Calculated properties

Compound	Symmetry	Case	experimental value	Theory	Remark	Result
YAlF₆	Fm3̄m	-	-	AM05	-	calculated bandgap energy 7.61 eV
Sc2YN3	Immm	-	-	PBEsol	without LO-TO splitting	maximum zone-center phonon frequency (no LO-TO splitting) 547 cm⁻¹
Rh2O3(II)-type In₂O₃	-	+3% biaxial strain in the (010) plane	unstrained In2O3 (Ia-3): band gap = 2.7 eV	PBEsol	-	calculated direct gap E_g,dir 0.805 eV
HgPbF₆	R3̄	-	-	r²SCAN	-	calculated bandgap energy 1.90 eV